First-principles data

Calculations on Pb3Sn2S3Te2 [R3m] with PET-OMAD-S (machine-learned potential) yield a shear modulus (Hill average) of 22.70 GPa, a Young's modulus (Hill average) of 58.74 GPa, a Poisson's ratio (Hill average) of 0.294, a longitudinal speed of sound in a polycrystal of 3.276 km/s, a transverse speed of sound in a polycrystal of 1.770 km/s and an elastic Debye temperature of 194.3 K.
With PET-OMat-S+D3(BJ) (machine-learned potential), we obtain for Hf<sub>2</sub>SnS<sub>5</sub>Se [P3m1] a shear modulus (Hill average) of 26.71 GPa, a Young's modulus (Hill average) of 65.75 GPa, an elastic constant C11 of 137.0 GPa, an elastic constant C12 of 33.76 GPa, an elastic constant C13 of 11.74 GPa and an elastic constant C33 of 42.69 GPa.
Calculations on InGa<sub>2</sub>AlAs<sub>4</sub> [I-4] with MACE-MPA-0 (machine-learned potential) yield a shear modulus (Hill average) of 26.91 GPa, a Young's modulus (Hill average) of 70.42 GPa, an elastic constant C11 of 80.09 GPa, an elastic constant C12 of 52.44 GPa, an elastic constant C13 of 51.98 GPa and an elastic constant C33 of 78.35 GPa.
Calculations on CsCl-type titanium aluminide with HSE06 (remark: doubtful: the cell is unstable against strain in DFT) yield a shear modulus (Hill average) of 28.09 GPa, a Young's modulus (Hill average) of 78.31 GPa, an elastic constant C11 of 124.9 GPa, an elastic constant C12 of 122.5 GPa, an elastic constant C44 of 87.91 GPa and a Poisson's ratio (Hill average) of 0.394. When TiAl (P4/mmm) is measured, the shear modulus is 66 GPa. When TiAl (γ, P4/mmm) is measured, the Young's modulus is 170 GPa (approximate value) and the Poisson's ratio is 0.238.